We ran DFT-r2SCAN on interstitial Zn in wurtzite AlN (P63mc) (charge +2) and found that its distance from Zn to Al (the nearest Al) is 2.33 Å, its stretching force constant between Zn and Al (the nearest Al) is 8.3 eV/Å², its distance from Zn to Al (the 2nd to 3rd nearest Al) is 2.41 Å, its stretching force constant between Zn and Al (the 2nd to 3rd nearest Al) is 6.8 eV/Å², its distance from Zn to Al (the 4th to 5th nearest Al) is 2.47 Å and its stretching force constant between Zn and Al (the 4th to 5th nearest Al) is 6.1 eV/Å².
When the reaction TiCl4 → TiCl3* + Cl* at a full inhibitor layer of (dimethylamino)trimethylsilane (bound by SiMe3(NMe2) → SiC5H14N* + ½ H2; 1.9 per nm²), less one molecule per cell, on bare Ru(0001) (1.57 nm² cell) is calculated with rev-vdW-DF2//r2SCAN+rVV10 (remark: not checked against measurements; an unconfirmed saddle), the transition-state energy (relative to the separated reactants) is -2.55 eV, the activation barrier (from the adsorbed state) is 0.57 eV and the shift of the transition-state energy by the inhibitor (inhibited less uninhibited surface, each at its best site) is 0.21 eV.
We ran RPBE on Si_i in Ru2 Si1 (Pnma, no. 62) (remark: the same calculation in r2SCAN missed its lab check on diffusion in compounds; a lower path may exist) and found that its migration barrier (along a) is 0.94 eV, its activation energy of diffusion, formation plus migration (along a, stoichiometric crystal at 300 °C) is 3.74 eV, its migration barrier counted from the lowest metastable state on its path (along a) is 0.35 eV, its migration barrier (along b) is 0.76 eV, its activation energy of diffusion, formation plus migration (along b, stoichiometric crystal at 300 °C) is 3.56 eV and its migration barrier (along c) is 0.84 eV.
When a slab model of the monoclinic HfO2 (-101) surface (P21/c, free-standing, 8 cation layers) (at -1.5% biaxial strain, bare) is calculated with one-shot HSE06 on r2SCAN+rVV10 orbitals and geometries (remark: not checked against measurements), the surface energy (mean of both faces, relative to the equally strained crystal) is 1.4 J/m², the energy relative to the bulk monoclinic (P21/c) phase without strain is 395.5 meV per cation and the energy of the equally strained crystal that it was cut from relative to the bulk monoclinic (P21/c) phase without strain is 16.3 meV per cation.
When N on O's site with added H near the interface of amorphous SiO2 on amorphous InGaZnO4 (model 2) (1.5 Å into the amorphous InGaZnO4 from interface 1) is calculated with HISS (remark: one site in one model; a metastable level in HSE06; the passivant doesn't stay bonded at the defect; includes a wider rearrangement of the stack; an unsure charge correction; its depth differs with its charge; the same calculation in HSE06 missed its lab check), the transition level above valence band of amorphous InGaZnO4 (+2/+1) is 2.44 eV.
We ran ωB97M-V//ωB97X-D3(BJ) on the gas-phase dissociation W(O)Me2⁻ → WMe2 + O⁻ (remark: not checked against measurements) and found that its dissociation energy at 0 K is 7.25 eV.
We ran r2SCAN-D4/SMD//B3LYP-D4 on the aqueous cleavage of the Si-H bond of Si(SiH3)(CH3)(OH)-H (a cluster model of silicon with carbon) by F⁻ (3 further explicit waters, etchant at 1 mol/L, associative path) (remark: this method missed its lab check; the change with temperature is unreliable) and found that its log10 of the Eyring rate per bond in s⁻¹ (80 °C, 1 mol/L of etchant) is 0.7.
When a nearest-neighbor Vac_O–Vac_O pair in bixbyite indium sesquioxide (Ia-3, no. 206) (net spin 1 μB at charge +3 and 0 μB at charge +2, in a metastable form at charge +3) is calculated with HISS (remark: one charge is never the lowest (negative U); the pair isn't bound at some charges; such values missed their lab check), the relaxation energy (charge +3, from the geometry of charge +2) is 0.83 eV, the Huang Rhys factor (charge +3, from the geometry of charge +2) is 30, the effective phonon energy (charge +3, along the +3/+2 configuration coordinate) is 22 meV, the relaxation energy (charge +2, from the geometry of charge +3) is 0.73 eV, the Huang Rhys factor (charge +2, from the geometry of charge +3) is 27 and the effective phonon energy (charge +2, along the +3/+2 configuration coordinate) is 21 meV.
When gaseous SnMe (name: methyltin) is calculated with binary-encounter-Bethe (BEB) theory on Hartree-Fock orbitals with an ωB97M-V threshold (remark: not checked against measurements), the total electron-impact ionization cross section at 8 eV is 0.424 Å², the total electron-impact ionization cross section at 10 eV is 1.28 Å², the total electron-impact ionization cross section at 12 eV is 2.22 Å², the total electron-impact ionization cross section at 15 eV is 3.33 Å², the total electron-impact ionization cross section at 20 eV is 5.27 Å² and the total electron-impact ionization cross section at 30 eV is 7.32 Å².
We ran r2SCAN+rVV10 on the reaction Si-O + NH3 → Si-NH2 + H-O of one molecule with one Si-O bond in phosphosilicate glass with one P to eight Si (modelled as Si32P4O74) (at one 1.63 Å bond picked for a low transition state and for a low product, with the attacked Si bonded to 4 O, and the leaving O to 1 P and 1 Si at an angle of 155° to the bond) (remark: this method missed its lab check on reaction energies; the glass is a bond-switching model) and found that its reaction energy (from the free gas and the empty glass, negative if favourable) is -0.31 eV.
When CF3CF2CHF2(g) dissociating to CHF2CF2(g) and CF3(g) (parent molecule: 1,1,1,2,2,3,3-heptafluoropropane) is calculated with B2GP-PLYP-D3(BJ)//ωB97X-D3(BJ) (remark: not checked against measurements), the bond dissociation energy at 0 K is 3.86 eV.
When an adlayer of Cp on Mo(111) (1.55 nm² cell) is calculated with optB88-vdW//rev-vdW-DF2 (remark: not checked against measurements; at best metastable in rev-vdW-DF2; a forced packing, past saturation), the mean formation energy per adsorbate (5.8 per nm², against CH4(g) and H2(g)) is 5.27 eV.
We ran r2SCAN+rVV10 on a free-standing (111) film of 5 cation layers cut from polar orthorhombic (Pca21) ZrO2 (polar axis c, with 1 × (O²⁻ added on the positive face and O²⁻ taken off on the negative face) per 46 Å² cell) (remark: not checked against measurements) and found that its change from the bulk in the spacing between cation layers 1 and 2 (counted from the polarization's positive face) is -0.8 %, its change from the bulk in the spacing between cation layers 2 and 3 (counted from the polarization's positive face) is -2.0 %, its change from the bulk in the spacing between cation layers 3 and 4 (counted from the polarization's positive face) is -1.2 % and its change from the bulk in the spacing between cation layers 4 and 5 (counted from the polarization's positive face) is -0.6 %.
We ran r2SCAN+rVV10//rev-vdW-DF2 on the iridium (211) surface with adsorbed CH (1.09 nm² cell) (remark: lies above a mixture of thinner and denser layers in rev-vdW-DF2) and found that its mean formation energy per adsorbate (13.7 per nm², against CH4(g) and H2(g)) is 1.19 eV.
When the reaction NiCp(NO)* → Ni(NO)* + (Cp)* on Al/Ni-terminated NiAl(110) is calculated with harmonic transition-state theory on optB88-vdW//rev-vdW-DF2 (remark: the same calculation in rev-vdW-DF2 missed its lab check on barriers), the log10 of the forward rate constant in s⁻¹ (200 °C) is -3.9, the log10 of the forward rate constant in s⁻¹ (300 °C) is -1.0, the log10 of the forward rate constant in s⁻¹ (400 °C) is 1.1, the log10 of the backward rate constant in s⁻¹ (300 °C, per site at unit coverages) is 9.2 and the log10 of the reaction probability per collision from the gas (300 °C) is -0.1.
We ran RPBE//rev-vdW-DF2 on the reaction SiCl2I* → SiClI* + Cl* on Si-terminated tetragonal WSi2(112) (remark: the saddle has no imaginary mode on a rigid slab) and found that its activation barrier from the adsorbed reactant is 0.40 eV.
We ran CCSD(T)//ωB97X-D3(BJ) on the gas-phase dissociation Cp → C5H4 (SMILES [C]1C=CC=C1) + H (parent molecule: cyclopentadienyl radical) (remark: not checked against measurements) and found that its bond dissociation energy at 0 K is 4.81 eV.
When one CO molecule in amorphous SiOC (9 at.% C, no H, modeled as Si42C10O64) (at one cell's lowest site, centred 3.15 Å from the nearest atom of the undisturbed glass, closest contact C to O 2.96 Å, at rest) is calculated with r2SCAN+rVV10 (remark: the glass is a bond-switching model; for the intact gas, which may also react with the glass), the harmonic wavenumber of the guest with the glass held still (highest mode) is 2190 cm-1, the harmonic wavenumber of the guest with the glass held still (2nd highest mode) is 190 cm-1, the harmonic wavenumber of the guest with the glass held still (3rd highest mode) is 90 cm-1, the harmonic wavenumber of the guest with the glass held still (4th highest mode) is 60 cm-1, the harmonic wavenumber of the guest with the glass held still (5th highest mode) is 50 cm-1 and the harmonic wavenumber of the guest with the glass held still (6th highest mode) is 40 cm-1.
When the aqueous cleavage of the Si-O bond of Si(CH3)3-OSi(OH)3 (a cluster model of a silylated oxide or low-k film) by H3PO4 (3 further explicit waters, etchant at 1 mol/L, direct path with no adduct) is calculated with ωB97M-V/C-PCM//B3LYP-D4 (remark: this method missed its lab check; the change with temperature is unreliable), the log10 of the Eyring rate per bond in s⁻¹ (80 °C, 1 mol/L of etchant) is -4.8 and the log10 of the Eyring rate per bond in s⁻¹ (160 °C, 1 mol/L of etchant) is -3.4.
When the band of the Si-Cl stretch of Cl bonded to Si (mixed with the motion of the slab's own bonds; one mode per cell) at the reacting site after the step BCl3(g) → BCl2* + Cl* (at the two atoms of one dimer (bare Si and bare Si)) on otherwise hydrogen-saturated 2×1 silicon (001) surface (2.4 nm² cell) is calculated with DFT-PBEsol (remark: the product may have lower forms), the harmonic wavenumber is 515 cm-1.
We ran r2SCAN+rVV10//rev-vdW-DF2 on the dissociation of adsorbed O3 to adsorbed O2 and O on Rh(111) with 1.9 preadsorbed acetylacetonate ligands per nm² (1.57 nm² cell, acac: acetylacetonate) (remark: the same calculation in rev-vdW-DF2 missed its lab check on clean surfaces' barriers; the layer rearranges into a higher form than its reference, and a lower one may exist; no saddle, as the path falls straight to the products; the slab's lower magnetic state isn't used; a reactant or product has no intact minimum) and found that its energy of the proposed path's top above the separately adsorbed products is 2.56 eV and its energy of the proposed path's top relative to the gas-phase reactant is -3.32 eV.
When a free-standing (01-11) film of 2 cation layers cut from hexagonal (P-3m1) La2O3 (indexed on a 3.9 × 3.9 × 6.1 Å cell, bare) is calculated with r2SCAN+rVV10 (remark: this method missed its lab check), the change from the bulk in the spacing between cation layers 1 and 2 (counted from the surface, mean of both faces) is -2.4 %.
We ran r2SCAN+rVV10 on a neutral Zn atom on Ga's site in GaN (0001) surface, 2×2, Ga adatoms, otherwise adsorbate-free (1.05 nm² cell) (remark: the polar slab has an unscreened field) and found that its mean length of the Zn atom's bonds to the host (in an adatom's place) is 2.54 Å, its mean length of the Zn atom's bonds to the host (in the top atomic layer (a site that bears an adatom)) is 2.17 Å, its mean length of the Zn atom's bonds to the host (in the top atomic layer (a threefold site)) is 1.96 Å, its mean length of the Zn atom's bonds to the host (in the third atomic layer) is 2.04 Å and its mean length of the Zn atom's bonds to the host (in the fifth atomic layer) is 2.04 Å.
We ran HISS on O interstitial in 2:1:2 (In:Ga:Zn) amorphous In-Ga-Zn oxide (at a site where it rests at charge 0 as a peroxide ion, with O bonded to Ga at 1.93 Å, In at 2.32 Å, In at 2.50 Å, and O bonded to Ga at 1.99 Å, Zn at 2.05 Å) (remark: a learned potential made the glass; not checked against measurements, and a related check on crystals missed; a single hole may be bound too weakly; one site in one model; includes a lasting rearrangement of the glass) and found that its transition level below conduction band (0/-1) is 0.57 eV, its transition level below conduction band (-1/-2) is 1.56 eV, its transition level above valence band (0/-1) is 2.58 eV and its transition level above valence band (-1/-2) is 1.59 eV.